First-principles data

At the r2SCAN+rVV10 level, the reaction Y-O-H* + SiH(NMe2)3 → Y-O-SiH(NMe2)2* + HNMe2 (next cycle's ligand exchange; following O-H* + YCp3 → O-Y(C5H5)2* + CpH and then O-Y(C5H5)2* + H2O → O-Y(C5H5)(OH)* + CpH and then O-Y(C5H5)(OH)* + H2O → O-Y(OH)2* + CpH; the grafted Y is bonded to three O and one OH of the surface) on α-cristobalite SiO₂(101) at a hydroxyl coverage of 4.9 nm⁻² (one OH per silanol Si) (1.63 nm² supercell) (remark: a surface group had already gained or lost an atom, unlike in the equation; the reference surface relaxed to a lower form; the starting fragment isn't quite the equation's) shows a ΔZPE (adsorbed reactants → transition state) of -0.05 eV, a zero-point energy of the transition state relative to that of the isolated reactants of -0.04 eV, a ΔE_ZPE for reactant adsorption before reaction of 0.01 eV and a ΔZPVE from isolated reactants to isolated products of 0.04 eV.
According to r2SCAN+rVV10, the reaction C3H7* → H* + C3H6(g) (β-hydride elimination; the group's β H atom goes to the Ge atom that bore the alkyl) at the two atoms of one dimer (Ge-C3H7 and Ge-H) on otherwise H-covered Ge(001) with a (2×1) reconstruction (2.56 nm² surface cell) has a zero-point vibrational energy correction to the barrier height of -0.19 eV and a ZPE contribution to the reaction energy, taken to the separated products of -0.19 eV.
At the r2SCAN+rVV10 level, the etch step (*N)2Si(OH)2 + H2O(g) → (*N)Si(OH)3 + *NH (H2O breaking the Si-N back bond, with a neighbouring group of the surface as the proton's relay; once the site has reacted with 1 H2O) on (101̄0)-oriented β-Si₃N₄ covered by NH₂ and NH species at respective areal densities of 4.5 and 4.5 per nm² (1.32 nm² surface cell) shows a ZPE correction to Ea (adsorbed state → TS) of -0.09 eV, a ZPE(TS) − ZPE(separated reactants) of -0.01 eV, a ΔZPE_ads (before reaction) of 0.08 eV and a ZPE correction to ΔE_rxn (product relative to separated reactants) of 0.11 eV.
At the r2SCAN+rVV10 level, the reaction O-H* + (O)2Ta(NMe2)3* → (O)3Ta(NMe2)2* + HNMe2 (later ligand exchange; following O-H* + Ta(NMe2)5 → O-Ta(NMe2)4* + HNMe2 and then O-H* + O-Ta(NMe2)4* → (O)2Ta(NMe2)3* + HNMe2; the grafted Ta is bonded to two O and one OH of the surface) on hydroxylated α-Al₂O₃(0001) surface bearing 15.3 bridging OH per nm² (1.37 nm² supercell) shows a zero-point-energy contribution to the activation barrier of -0.08 eV and a ZPVE correction to the reaction energy to the separated products of -0.05 eV.